TiPb2O4 (P4_2/mbc) / r2SCAN with independent particles and HSE06's gap, at 589 nm / birefringence Δn at 589 nm for a photon energy below the direct gap 0.042 / refractive index n at 589 nm (below the direct band gap) 2.51
Ba2ZrO6Te (Cm) / r2SCAN with independent particles and HSE06's gap, at 589 nm / birefringence Δn at 589 nm for a photon energy below the direct gap 0.093 / refractive index n at 589 nm (below the direct band gap) 2.21
rock-salt RbH (Fm-3m) / r2SCAN with independent particles and HSE06's gap, at 589 nm / birefringence Δn at 589 nm for a photon energy below the direct gap 0.000 / refractive index n at 589 nm (below the direct band gap) 1.65
LuNbO3 (Ima2) / r2SCAN with independent particles and HSE06's gap, at 589 nm / birefringence Δn at 589 nm for a photon energy below the direct gap 1.157 / refractive index n at 589 nm (below the direct band gap) 2.91
TiCaSiO5 (C2/c) / r2SCAN with independent particles and HSE06's gap, at 589 nm / birefringence Δn at 589 nm for a photon energy below the direct gap 0.181 / refractive index n at 589 nm (below the direct band gap) 1.98
Mg2AsI6Br (P-1) / r2SCAN with independent particles and HSE06's gap, at 589 nm / birefringence Δn at 589 nm for a photon energy below the direct gap 0.216 / refractive index n at 589 nm (below the direct band gap) 2.38
Ti2Cs3S2Br7 (Cmcm) / r2SCAN with independent particles and HSE06's gap, at 589 nm / birefringence Δn at 589 nm for a photon energy below the direct gap 0.423 / refractive index n at 589 nm (below the direct band gap) 2.30
La5GaTi4O17 (Pnnm) / r2SCAN with independent particles and HSE06's gap, at 589 nm / birefringence Δn at 589 nm for a photon energy below the direct gap 0.037 / refractive index n at 589 nm (below the direct band gap) 2.22
Al6Au5HgMg11LiO24 (P-1) / r2SCAN with independent particles and HSE06's gap, at 589 nm / birefringence Δn at 589 nm for a photon energy below the direct gap 0.439 / refractive index n at 589 nm (below the direct band gap) 2.40
CsAu (Fm-3m) / r2SCAN with independent particles and HSE06's gap, at 589 nm / birefringence Δn at 589 nm for a photon energy below the direct gap 0.000 / refractive index n at 589 nm (below the direct band gap) 2.31
GeAsH (P3m1) / r2SCAN+rVV10 with independent particles and HSE06's gap, at 589 nm / birefringence Δn at 589 nm for a photon energy below the direct gap 0.769 / refractive index n at 589 nm (below the direct band gap) 3.00
Nb3Al5O12 (P6_3/mmc) / r2SCAN+rVV10 with independent particles and HSE06's gap, at 589 nm / birefringence Δn at 589 nm for a photon energy below the direct gap 1.095 / refractive index n at 589 nm (below the direct band gap) 2.79